Calculations on TaNb [R-3m] with optB88-vdW yield a volume per atom of 18.8 Å3/atom. Calculations on TaNbW4 [P-1] with N12 yield a volume per atom of 16.3 Å3/atom.